Computed values

Co2PtNi2Al5 (P4mm) | LDA (remark: doubtful: it includes the strain energy of another functional's geometry) | enthalpy of formation -0.72 eV per atom
PbGe3 (P-4m2) | HSE06 (remark: doubtful: it includes the strain energy of another functional's geometry) | enthalpy of formation 0.19 eV per atom
Sr2Cu3GaSn4 (P-4m2) | PET-MAD-S 1.6 (machine-learned potential) | enthalpy of formation -0.39 eV per atom
Sn2P3O10 (Cm) | PBEsol | enthalpy of formation -1.97 eV per atom
Ru5Ni3 (Cmmm) | SevenNet-0 (machine-learned potential) | enthalpy of formation 0.13 eV per atom
Ta4VB6 (Cmmm) | rev-vdW-DF2 (remark: doubtful: it includes the strain energy of another functional's geometry) | enthalpy of formation -0.77 eV per atom
FeRh2Al3 (P4/mmm) | r2SCAN | enthalpy of formation -0.85 eV per atom
FeAl2B2 (P4/mbm) | PBEsol | enthalpy of formation -0.24 eV per atom